Calculated properties

## Ru (P6_3/mmc, No. 194), in tension along [0001], other stresses relaxed
DFT-r2SCAN results
remark: past the first instability in r2SCAN
shortest Ru–Ru bond length at peak stress among bonds present in the unstrained crystal: 2.63 Å
maximum Ru-Ru distance at maximum stress among pairs that are neighbors at zero strain: 2.93 Å